Simulation summary

Q: What does r2SCAN + T-matrix and Boltzmann transport give for substitutional Pt on the Si site in 4H-SiC (4H phase, 1×10²⁰ cm⁻³ defects on Si h sites, charge state +2, without free-carrier scattering, orientationally averaged) (remark: this method missed its lab check on dopants that give free carriers; the defect's scattering is probably a little low)?
A: The lattice thermal conductivity at 300 K (with only the defect's force-constant change) is 289 W/(m K).